Calculated properties

Task: estimate the DFT-PBEsol result for wurtzite ZnO doped with Ti (2.08% of cation sites), charge-compensated by cation vacancies (2.08% of cation sites) (stress-free, one quasi-random Zn46TiO48 cell, single domain) (remark: not checked against measurements).
Answer: elastic constant C11 187 GPa, elastic constant C12 113 GPa, elastic constant C13 100 GPa, elastic constant C33 200 GPa and elastic constant C44 34 GPa

Task: estimate the DFT (r2SCAN) result for the (Al_In–C_O) defect complex in bixbyite In2O3 in Ia-3 (in its lowest form at each charge) (remark: not checked against measurements).
Answer: (2+/4+) CTL above the VBM 1.43 eV, pressure coefficient of the (+4/+2) transition level relative to the valence band maximum -1 meV/GPa and d[E_C − ε(+4/+2)]/dP 35 meV/GPa

Q: What does a collision-limit estimate on CCSD(T)//PBE0-D3(BJ) give for the gas-phase reaction In(OH)2 → In(OH) + OH (remark: not checked against measurements)?
A: The maximum possible log10 k∞ at 200 °C, k∞ in s⁻¹ is -0.9, the maximum possible log10 k∞ at 300 °C, k∞ in s⁻¹ is 2.2 and the maximum possible log10 k∞ at 400 °C, k∞ in s⁻¹ is 4.3.

Q: What does LC-ωPBE-D3(BJ)/SMD//B3LYP-D4 with no outer waters give for the aqueous conversion of [Ru(C4H5O6)(H2O)4]²⁺ (octahedral, doublet, ligand bound by 1 alcohol O and 1 carboxyl O, protonated at alcohol O and carboxyl O ×2) to [Ru(C4H5O6)(H2O)4]²⁺ (octahedral, doublet, ligand bound by 1 alcohol OH and 1 carboxyl O, protonated at alcohol O, carboxyl O and coordinated alcohol O) (ligand, in any protonation state: L-tartrate) (remark: not checked against measurements)?
A: The standard Gibbs energy change at 25 °C is 4.0 kJ mol⁻¹.

Task: estimate the optB88-vdW//rev-vdW-DF2 result for SiI2OCH3* dissociation to CH3O* + SiI2* on NbSi2(10-12)-Si (remark: the same calculation in rev-vdW-DF2 missed its lab check).
Answer: reaction barrier measured from the adsorbed reactant 0.26 eV

Q: What does r2SCAN+rVV10 give for HF/β-Si3N4(10-10) with 4.5 NH2 and 4.5 NH per nm² (coverage 0.76 per nm², intact) (remark: not checked against measurements)?
A: The adsorption energy (negative if bound) is -0.87 eV.

Q: What does RPBE//rev-vdW-DF2 give for the reaction Co(tmeda)Cl2* + SiI3* → Co(tmeda)Cl* + SiClI3* on Si-terminated CoSi2(111) (tmeda: tetramethylethylenediamine) (remark: close to its periodic image, so may depend on the cell's size; the path may rise further; the barrier may be far too high, as the path may not begin at the reactant's lowest pose; only an estimate, as no saddle converged)?
A: The barrier height from the separately adsorbed reactants is 2.15 eV.

Q: What does r2SCAN-D4//ωB97X-D3(BJ) give for dissociative electron attachment to gas-phase TeH(NCO) yielding Te(NCO)⁻ + H (remark: not checked against measurements)?
A: The thermochemical threshold at 0 K is 0.19 eV.

Q: What does scalar-relativistic CCSD(T) give for an isolated system of one neutral yttrium atom and one neutral cadmium atom (lowest electronic state found, head-on collision, by centre-of-mass energy) (remark: not checked against measurements)?
A: The distance of closest approach r_0 at E = 3 eV is 2.196 Å, the distance of closest approach r_0 at E = 10 eV is 1.825 Å, the distance of closest approach r_0 at E = 30 eV is 1.503 Å, the distance of closest approach r_0 at E = 100 eV is 1.182 Å, the distance of closest approach r_0 at E = 300 eV is 0.928 Å and the distance of closest approach r_0 at E = 1000 eV is 0.688 Å.

Task: estimate the RPBE ΔSCF on r2SCAN+rVV10 geometries result for a Hf atom (bonded to 4 F, and to 2 Cu of the surface) of intact adsorbed HfF4 on clean Cu(111) (coverage 1.14 per nm²) (remark: its lab check passed, but had no case like this; its calibration, in a metal, may not carry over; less sure for a transition metal in a compound).
Answer: E_B(Hf 4f7/2) (E_F = 0, calibrated to one experimental line) 16.40 eV

Task: estimate the r2SCAN+rVV10//rev-vdW-DF2 result for the reaction Mo(CH3NCH2)* → Mo* + CH3NCH2* on Mo(111) (remark: this method puts whole depositions too far uphill).
Answer: ΔE_rxn (species adsorbed separately) -0.03 eV

Task: estimate the r2SCAN ΔSCF result for P on Ge's site next to interstitial O in diamond-cubic Ge in Fd-3m (at the measured lattice, charge +1, atom: O with 1 P at 1.57 Å and 1 Ge at 1.84 Å, part of the defect) (remark: such values missed their lab check; one k-point can split like atoms by about 0.3 eV).
Answer: ΔE_B(O 1s) relative to O_i (q = 0) 1.67 eV, O 1s BE shift due to initial-state effects, relative to the O_i defect at q = 0 1.36 eV and core-hole screening contribution to the O 1s binding-energy shift with respect to the oxygen interstitial with charge 0 0.31 eV

Q: What does DFT (LDA) give for h-BN-like GaN with 25% Sc substitution on the cation sublattice, layers constrained to be planar (clamped to the wurtzite phase's (0001) plane at 0% biaxial strain, one quasi-random Ga36Sc12N48 cell) (remark: not checked against measurements)?
A: The lattice parameter a is 3.239 Å and the cell length c is 4.823 Å.

Task: estimate the DFT (r2SCAN) result for Ta in Im-3m (in tension along [221], other stresses relaxed).
Answer: deformation energy ΔE at 15% strain in tension 166.6 meV/atom, deformation energy ΔE at 17.5% strain in tension 213.9 meV/atom and deformation energy ΔE at 20% strain in tension 266.7 meV/atom

Q: What does HISS + transition-state theory with a kT/h prefactor give for missing N atom near the interface of a Si2N2O film on Si(001) (1.4 Å into the amorphous Si2N2O from interface 1, total charge +2, reaction: H in the N vacancy → the vacancy + H on a nearby anion) (remark: one path at one site in one model; not checked against measurements)?
A: The log10 of the forward rate constant (s⁻¹) from the ZPE-corrected barrier at 125 °C is -8.5 and the log10 of the forward rate constant (s⁻¹) from the ZPE-corrected barrier at 400 °C is 0.5.

Q: What does DFT (r2SCAN) give for an In atom (bonded to 5 O; 2.98 Å from the defect) at interstitial H (charge +1; as a hydroxyl; nearest metals Zn at 2.2 Å, Zn at 2.4 Å, Zn at 2.5 Å, In at 2.6 Å and In at 2.7 Å) in amorphous In-Zn mixed oxide with a molar In-to-Zn ratio of 1:1 (remark: such values missed their lab check, which had only other elements; a learned potential made the glass; includes a lasting rearrangement of the glass)?
A: The QCC C_Q for In-115 is -356 MHz and the electric field gradient asymmetry parameter is 0.80.